iron diantimonide [Pnnm]
functional: PBE
remark: doubtful
mean density of states in a window of roughly ±0.2 eV centred on E$_{F}$: 0.515 states/eV per atom

ordered MnP$_{0.5}$As$_{0.5}$ [Pmn2$_{1}$]
functional: PBEsol
net magnetization: 0.74 μ_B/atom